First-principles data

AuSn (space group P63/mmc) (NiAs-type structure, in shear on (10-10) along [-12-10], other stresses relaxed) was studied in DFT (r2SCAN) (remark: past the first instability in r2SCAN), where its d(Au–Sn) of the most stretched bond at shear strain γ = 31.5% equals 3.045 angstrom, its d(Au–Sn) of the most stretched bond at shear strain γ = 33.2% equals 3.072 angstrom and its d(Au–Sn) of the most stretched bond at shear strain γ = 35% equals 3.103 angstrom.